First-principles data

Formula; Space group; Theory; Result
MgZnV2O6; Cm; r2SCAN+U; "other spins edge below the valence band top 1.57 eV; other spins edge above the conduction band bottom 0.72 eV"
C12HNF10; C2, No. 5; r2SCAN+rVV10; bulk modulus 18 GPa
HfMnZn17; R3m, No. 160; r2SCAN; "site moments (Hf) 0.07 μB; site moments (Mn) 4.19 μB"
La5Pt3; P6_3/mcm, No. 193; r2SCAN; "width of hyperbolic range 0.00 eV; mean interband ε2 from 800 to 2500 nm 56"